First-principles data

Q: What does r²SCAN+U give for LiMo2O3(PO4)2 (P21/m)?
A: The magnetization M is 0.03 Bohr magnetons per atom.

Q: What does r²SCAN+U give for Mn2 O24 P6 Ti1 V3 (P1, No. 1)?
A: The magnetization M is 0.00 Bohr magnetons per atom.

Q: What does r²SCAN+U give for Ba2 F11 Rb1 V2 (I4/mmm, No. 139)?
A: The magnetization M is 0.00 Bohr magnetons per atom.

Q: What does r²SCAN+U+rVV10 give for LiTl2TiCl6 (C2/m)?
A: The magnetization M is 0.00 Bohr magnetons per atom.